Simulation summary

Q: What does G0W0@ωB97X-D3(BJ)//ωB97X-D3(BJ) give for gaseous MoFCl3 (name: trichlorofluoromolybdenum) (remark: not checked against measurements)?
A: The vertical ionization energy from occupied level 7 (counted from the HOMO, degenerate levels as one) is 13.9 eV, the vertical ionization energy from occupied level 8 (counted from the HOMO, degenerate levels as one) is 14.0 eV, the vertical ionization energy from occupied level 9 (counted from the HOMO, degenerate levels as one) is 14.2 eV, the vertical ionization energy from occupied level 10 (counted from the HOMO, degenerate levels as one) is 15.8 eV, the vertical ionization energy from occupied level 11 (counted from the HOMO, degenerate levels as one) is 16.3 eV and the vertical ionization energy from occupied level 12 (counted from the HOMO, degenerate levels as one) is 16.7 eV.